Computed values

Within HSE, olivine-type Mn2SiS4 is found to have a phonon mean free path at 50% cumulative lattice thermal conductivity at 300 K (BTE, HSE06) of 32.1 nm, a four-phonon scattering rate normalized to the total rate for heat-carrying phonons at 300 K (BTE at the HSE06 level) of 7.8 % and a HSE06 lattice thermal conductivity for 50 nm grains normalized to the bulk value at 300 K of 59.6 %.